Simulation summary

HfO$_{2}$ (amorphous) on WS$_{2}$ (monolayer), W atom (bonded to 6 S at 2.39 to 2.40 Å; 3.1 Å into the monolayer WS2 from the interface) in a stack
functional: HSE06 on HSE06+D3(BJ) geometries
remark: one small model of the interface
ground-state IAO charge of W: 0.42 e

HfO$_{2}$ (amorphous) on WSe$_{2}$ (monolayer), W atom (bonded to 6 Se at 2.51 to 2.53 Å; 3.2 Å into the monolayer WSe2 from the interface) in a stack
functional: HSE06 on HSE06+D3(BJ) geometries
remark: one small model of the interface
ground-state IAO charge of W: 0.32 e

a-SiO$_{2}$ on a-InGaZnO$_{4}$ (model 2), added W atom (bonded to 6 O at 1.74 to 2.60 Å; 6.7 Å into the amorphous InGaZnO4 from the interface) at W on Ga's site with added H (charge +4; 5.9 Å into the amorphous InGaZnO4 from the interface) in a stack
functional: DFT-HSE06
remark: one small model of the interface; includes a wider rearrangement of the stack
ground-state IAO charge of W: 2.00 e